First-principles data

Formula  Symmetry  Theory  Magnetization [T]  Spin polarisation at the Fermi level [%]
CeIr2Ge2  P4/nmm  r²SCAN  0.10  35
A15 IrTi3  -  r²SCAN  0.066  -1